First-principles data

We ran DFT-PBEsol on a W dopant on a Ta site (W<sub>Ta</sub>) in rhombohedral double perovskite Ba<sub>2</sub>BiTaO<sub>6</sub> (1 out of 4) and found that its substitution energy is 3.5 eV. We ran optPBE-vdW on a Nb dopant on a vanadium site (Nb<sub>V</sub>) (next to 8 Pd and 4 V) in V<sub>3</sub>Pd<sub>5</sub> [Cmmm, #65] (1 out of 12) (remark: doubtful: it includes the strain energy of another functional's geometry) and found that its substitution energy is -0.1 eV. We ran PET-OMat-S (machine-learned potential) on a Ta dopant on an Al site (Ta<sub>Al</sub>) (6-fold site) in Cu<sub>2</sub>Al<sub>3</sub> [P-3m1, #164] (1 out of 27) and found that its substitution energy is 1.8 eV. When a Sb dopant on a Ge site (Sb<sub>Ge</sub>) in Mg<sub>4</sub>Ir<sub>2</sub>GeSi [P-6m2, #187] (1 out of 4) is calculated with rev-vdW-DF2 (remark: doubtful: it includes the strain energy of another functional's geometry), the substitution energy is 0.9 eV. We ran DFT-r2SCAN on a Co dopant on a Cr site (Co<sub>Cr</sub>) in Tl<sub>2</sub>Cr<sub>2</sub>PbO<sub>8</sub> [R-3m, #166] (1 out of 4) and found that its substitution energy is 6.1 eV. When a Fe dopant on a Cu site (Fe<sub>Cu</sub>) in Nb<sub>4</sub>Cu<sub>3</sub> [Cmmm, #65] (1 out of 12) is calculated with DFT-r2SCAN, the substitution energy is 0.6 eV. We ran r2SCAN+SOC on a Hf dopant on a Ti site (Hf<sub>Ti</sub>) in TiNi<sub>4</sub>Cu [F-43m, #216] (1 out of 4) and found that its substitution energy is -0.6 eV. When a P dopant on a Ge site (P<sub>Ge</sub>) (site 4 of 12) in SnGe<sub>3</sub> [Cm, #8] (1 out of 36) is calculated with MS-B86bl (remark: doubtful: it includes the strain energy of another functional's geometry), the substitution energy is 0.6 eV. We ran DFT (LDA) on a Sb dopant on a Se site (Sb<sub>Se</sub>) (site 2 of 2) in a sheet of Mo<sub>2</sub>SSe<sub>2</sub>Te (1 out of 12) (remark: doubtful: it includes the strain energy of another functional's geometry) and found that its substitution energy is 1.9 eV. When an O dopant on a N site (O<sub>N</sub>) (site 1 of 2) in Zr<sub>3</sub>CN<sub>2</sub> [P-6m2, #187] (1 out of 12) is calculated with SevenNet-l3i5 (machine-learned potential), the substitution energy is -1.9 eV. When a Se dopant on a Br site (Se<sub>Br</sub>) in CsBeBr<sub>3</sub> [R3m, #160] (1 out of 27) is calculated with MACE-MPA-0+D3(BJ) (machine-learned potential), the substitution energy is 2.5 eV. We ran AM05 on a Ta dopant on a Zr site (Ta<sub>Zr</sub>) in Mg<sub>2</sub>ScZrAu<sub>2</sub>Ag<sub>2</sub> [P-4m2, #115] (1 out of 4) (remark: doubtful: it includes the strain energy of another functional's geometry) and found that its substitution energy is 1.6 eV. When a Pt dopant on a Ti site (Pt<sub>Ti</sub>) in Ti<sub>3</sub>Sn [Pm-3m, #221] (1 out of 24) is calculated with PET-OMat-S (machine-learned potential), the substitution energy is -1.1 eV. We ran r2SCAN+rVV10 on a Te dopant on a Br site (Te<sub>Br</sub>) (next to 1 Fe) in Cs<sub>3</sub>FeBr<sub>5</sub> [I4/mcm, #140] (1 out of 20) and found that its substitution energy is 2.1 eV. When a Li dopant on a Mg site (Li<sub>Mg</sub>) in MgYAu<sub>2</sub> [P6<sub>3</sub>/mmc, #194] (1 out of 8) is calculated with MACE-MPA-0 (machine-learned potential), the substitution energy is 0.1 eV. We ran PET-OMat-S (machine-learned potential) on a Be dopant on an Al site (Be<sub>Al</sub>) (site 2 of 3) in Ga<sub>2</sub>Al<sub>3</sub>PAs<sub>4</sub> [R3m, #160] (1 out of 21) and found that its substitution energy is 0.8 eV.